{"formula": "N replacing O near the interface of an amorphous SiO2 layer on amorphous InGaZnO4", "case": "a-SiO2 side, 5.5 Å from interface 1, site with 2 Si nearest neighbors", "xc": "r²SCAN", "remark": "one site in one model; one charge is only metastable; the same calculation in HSE06 missed its lab check", "defect level (0/-1) above E_V of a-InGaZnO4 [eV]": 1.96}
{"formula": "Zn replacing Al near the interface of an amorphous Al2O3 layer on amorphous InGaZnO4", "case": "a-Al2O3 side, 0.4 Å from interface 2, site with 4 O nearest neighbors", "xc": "TASK", "remark": "one site in one model; the glass itself may hold the carrier; involves a charge at which the stack's own anions bond to each other; the same calculation in HSE06 missed its lab check", "defect level (+1/-1) above E_V of a-InGaZnO4 [eV]": 0.17}